Simulation summary

1. RbAgHgSe2 (C2/m), Mg(Ag), 1 in every 6 substituted: SevenNet-0 (machine-learned potential) substitution energy E_sub -1.9 eV
2. B2 ScZn(110) slab (Pm-3m), slab thickness = 7.0 Å: DFT-LDA density of electronic states g(E) within roughly 0.2 eV on either side of the Fermi level 1.150 states/eV per atom
3. YSi3 (I4/mmm), Cd substituting for Y (site 2 of 2), 1 in 8: r²SCAN+D3(BJ) (remark: doubtful) substitution energy E_sub 3.5 eV
4. potassium hexafluorouranate(IV) (K2UF6) (P-62m), Ca(K), Ca doping level: 25%: DFT (PBEsol) total spin moment per cell 5 μB, largest atomic spin magnetic moment 2.110 μB
5. La6PtSe3S2 (P-1), neutral C interstitial, 36-atom cell, from the pure elements: r2SCAN meta-GGA E_form 1.8 eV
6. SrCuF4 (I4/mcm), O(F), 1 in every 16 substituted: r2SCAN meta-GGA substitution energy E_sub 3.5 eV
7. Ba2Zn (I4/mcm), (101) surface, 11.0 Å film: DFT (PBEsol) surface energy 0.4 J/m^2
8. AgCuAl3 (P-3m1), Pd(Ag), 1 in every 8 substituted: r²SCAN+SOC (remark: doubtful: it includes the strain energy of another functional's geometry) substitution energy E_sub -2.3 eV
9. In4Ga3As3Sb4 (P1), Se(As) (next to 4 In), 1 in every 6 substituted: DFT (PBEsol) (remark: doubtful) substitution energy E_sub -0.2 eV
10. SrNi2Si2(101) slab (I4/mmm), slab thickness = 11.2 Å: rMS-RPBEl (remark: doubtful: it includes the strain energy of another functional's geometry) surface energy 1.1 J/m^2
11. LaCuO3 (P21/c), (100) surface, 12.8 Å film: HSE06 hybrid DFT electron affinity χ 2.6 eV
12. Zn2In2O5(11-20) slab (R3m), slab thickness = 6.9 Å: HSE06 hybrid DFT IP 6.6 eV